- Os (osmium) (space group P6_3/mmc, #194), Bi on Os's site at the I2 stacking fault on (0001): RPBE on r2SCAN geometries (remark: not checked against measurements; the reference site may not be converged) segregation energy at the site closest to the fault plane (negative = bound) -1.261 eV
- Nb (columbium) (space group Im-3m, #229), Cr on Nb's site at the coherent twin boundary on (112), after sliding sideways from the ideal structure: RPBE on r2SCAN geometries (remark: not checked against measurements; the reference site may not be converged; this method finds another magnetic state) segregation energy at the site closest to the fault plane (negative = bound) -0.001 eV
- Re (rhenium) (space group P6_3/mmc, #194), Fe on Re's site at the I2 stacking fault on (0001): RPBE on r2SCAN geometries (remark: not checked against measurements; this method finds another magnetic state) segregation energy at the site closest to the fault plane (negative = bound) -0.014 eV
- Al-terminated NiAl(100) surface with one Al atom at 2.9 Å depth replaced by Sc: rev-vdW-DF2 (remark: this method missed its lab check on pure metals) E_seg (vs. equivalent site 5.7 Å deep, negative when this site is preferred) -0.25 eV
- substitutional Pd at a top-layer Si site of the Si-terminated IrSi(011) surface, axes b < a < c: RPBE on rescaled rev-vdW-DF2 geometries (remark: the same calculation in rev-vdW-DF2 missed its lab check on pure metals; reference state: a whole plane shifted sideways, so it may depend on the slab's size) E_seg (vs. equivalent site 4.5 Å deep, negative when this site is preferred) -1.27 eV
- BP (space group F-43m), P vacancy at the coherent twin boundary on (111), a rotation twin, charge +1: HSE06 on r2SCAN geometries (VASP) (remark: not checked against measurements; uncertain by about 0.005 eV from the potential step across the fault) dopant segregation energy at the site closest to the fault plane, taken from the side of the polar fault with the lower dopant energy, negative values meaning segregation is favored 0.144 eV, dopant segregation energy at the most favorable site near the fault, taken from the side of the polar fault with the lower dopant energy, negative values meaning segregation is favored 0.012 eV
- Ag (metallic silver) (space group Fm-3m, #225), Ti on Ag's site at the top of the slip by 1/6[11-2] on (111): r²SCAN (remark: not checked against measurements) segregation energy at the site closest to the fault plane (negative = bound) 0.036 eV, segregation energy at the lowest-energy site near the fault (negative = bound) 0.003 eV, Δγ per 1% of sites (dilute random solution estimate) 2.0 mJ/m²
- Au (space group Fm-3m), Y on Au's site at the coherent twin boundary on (111): r2SCAN (VASP) (remark: not checked against measurements) segregation energy at the site closest to the fault plane (negative = bound) -0.011 eV, segregation energy at the lowest-energy site near the fault (negative = bound) -0.026 eV
- single Mg_Si defect in the first atomic layer of Ti5Si3(0001) (Si/Ti termination), Mg relaxes off the site: r2SCAN+rVV10 on rescaled rev-vdW-DF2 geometries (remark: the same calculation in rev-vdW-DF2 missed its lab check on pure metals; the slab may have a lower magnetic state; not fully relaxed; reference state: run without spin, though it may be magnetic) E_seg (vs. equivalent site 5.1 Å deep, negative when this site is preferred) -1.53 eV
- Rh in place of one Si atom 3.1 Å below the Ni-terminated δ-Ni2Si(100) surface, axes b < a < c: BEEF-vdW on rescaled rev-vdW-DF2 geometries (remark: the same calculation in rev-vdW-DF2 missed its lab check on pure metals; a whole plane shifted sideways, so it may depend on the slab's size) E_seg (vs. equivalent site 3.5 Å deep, negative when this site is preferred) -0.13 eV
- Ir_Si defect 3.0 Å beneath the Co/Si-terminated (100) surface of CoSi: r2SCAN+rVV10 on rescaled rev-vdW-DF2 geometries (remark: the same calculation in rev-vdW-DF2 missed its lab check on pure metals; the slab may have a lower magnetic state) E_seg (vs. equivalent site 4.4 Å deep, negative when this site is preferred) -0.10 eV
- SiC (carborundum) (space group P6_3mc, #186), O on C's site at the quadruple Shockley stacking fault (4,4) on (0001), 4H polytype, Zhdanov numbers counted towards the Si face, charge 0: r2SCAN (VASP) (remark: not checked against measurements; a lower structure may be missing) stacking-fault segregation energy (site closest to the fault plane, bulk k-site reference, negative if favorable) 0.058 eV, segregation energy E_seg from the bulk cubic (k) site to the most favourable site near the fault (negative for binding) -0.269 eV
- Ti (titanium) (space group P6_3/mmc, #194), Be on Ti's site at the top of the slip by 1/3[-12-10] on (10-10): PBEsol on r2SCAN geometries (remark: not checked against measurements) segregation energy at the site closest to the fault plane (negative = bound) 0.383 eV, segregation energy at the lowest-energy site near the fault (negative = bound) -0.123 eV
- CdSe (space group P63mc), In on Cd's site at the I2 stacking fault on (0001), charge +1: r2SCAN (VASP) (remark: not checked against measurements; uncertain by about 0.01 eV from the potential step across the fault) dopant segregation energy at the site closest to the fault plane, taken from the side of the polar fault with the lower dopant energy, negative values meaning segregation is favored 0.026 eV, dopant segregation energy at the most favorable site near the fault, taken from the side of the polar fault with the lower dopant energy, negative values meaning segregation is favored 0.003 eV
- ZnS (space group F-43m), Na on Zn's site at the intrinsic stacking fault on (111), charge -1: PBEsol on r2SCAN geometries (remark: not checked against measurements) dopant segregation energy at the site closest to the fault plane, taken from the side of the polar fault with the lower dopant energy, negative values meaning segregation is favored -0.037 eV
- ZrN (zirconium(III) nitride) (space group Fm-3m, #225), Cu on Zr's site at the coherent twin boundary through the cations on (111): PBEsol on r2SCAN geometries (remark: not checked against measurements; the reference site may not be converged; a lower structure may be missing) segregation energy at the site closest to the fault plane (negative = bound) 0.493 eV, segregation energy at the lowest-energy site near the fault (negative = bound) 0.043 eV
- HfN (hafnium(III) nitride) (space group Fm-3m, #225), Al on Hf's site at the coherent twin boundary through the cations on (111): r²SCAN (remark: not checked against measurements) segregation energy at the site closest to the fault plane (negative = bound) 1.666 eV, segregation energy at the lowest-energy site near the fault (negative = bound) -0.134 eV, Δγ per 1% of sites (dilute random solution estimate) 20.7 mJ/m²
- BAs (boron monoarsenide) (space group F-43m, #216), Fe on B's site at the coherent twin boundary on (111), a rotation twin, charge 0: HSE06 on r2SCAN geometries (remark: not checked against measurements; this method finds another magnetic state) segregation energy at the site closest to the fault plane (negative = bound) -0.112 eV, segregation energy on the site near the fault that is lowest in r2SCAN but not in this method, negative if bound -0.042 eV
- Rh (elemental rhodium) (space group Fm-3m, #225), Ga on Rh's site at the coherent twin boundary on (111): PBEsol on r2SCAN geometries (remark: not checked against measurements) segregation energy on the site near the fault that is lowest in r2SCAN but not in this method, negative if bound -0.056 eV
- RhAl (space group Pm-3m), Ni on Al's site at the antiphase boundary on (110), with a shift of 1/2[1-11], after sliding sideways from the ideal structure: r²SCAN (remark: not checked against measurements) segregation energy at the site closest to the fault plane (negative = bound) 0.333 eV, segregation energy at the lowest-energy site near the fault (negative = bound) 0.248 eV
- RuAl (ruthenium monoaluminide) (space group Pm-3m, #221), Ta on Ru's site at the antiphase boundary on (110), with a shift of 1/2[1-11], after sliding sideways from the ideal structure: RPBE on r2SCAN geometries (remark: not checked against measurements; the reference site may not be converged) segregation energy at the site closest to the fault plane (negative = bound) -0.112 eV, segregation energy on the site near the fault that is lowest in r2SCAN but not in this method, negative if bound -0.031 eV
- Pt (platinum) (space group Fm-3m, #225), Rh on Pt's site at the top of the slip by 1/6[11-2] on (111): r²SCAN (remark: not checked against measurements; this method probably overstates the magnetism) segregation energy at the lowest-energy site near the fault (negative = bound) -0.020 eV, Δγ per 1% of sites (dilute random solution estimate) -1.1 mJ/m²
- Hf (hafnium metal) (space group P6_3/mmc, #194), Pt on Hf's site at the I2 stacking fault on (0001): PBEsol on r2SCAN geometries (remark: not checked against measurements; a lower structure may be missing) segregation energy at the site closest to the fault plane (negative = bound) -0.188 eV, segregation energy at the lowest-energy site near the fault (negative = bound) -0.264 eV